At the PBEsol ΔSCF on r²SCAN geometries level, the (F_O–Ti_Zr) defect complex in baddeleyite (zirconium dioxide) (charge +1, on the O site with 3 Zr at 2.05 to 2.16 Å, atom: Ti with 6 O at 1.88 to 2.29 Å and 1 F at 2.14 Å, part of the defect) (remark: such values missed their lab check, which had only other elements) shows a Ti 2p core-level binding energy shift relative to substitutional Ti on the Zr site in charge state 0 of 0.33 eV.